Compound & Case & Theory & Remark & Segregation energy from a substitutional site in bulk CoSi (negative if bound) [eV] \\
\hline
Al substituting for Co at the coincidence interface of B20 CoSi(001) with N-terminated TiN(111) & substituting for Co 0.4 Å from the interface plane, one solute atom per 1.15 nm², matched at 6:15 surface cells, rotated by 0°, TiN strained by 1.5% and -2.4% & DFT (r2SCAN) & not checked against measurements; an idealized interface, with no sites tried inside the TiN; r2SCAN probably overstates its magnetism; may not be fully relaxed; the host has moments that may be an artifact; the interface was relaxed in a higher electronic state & -1.92 \\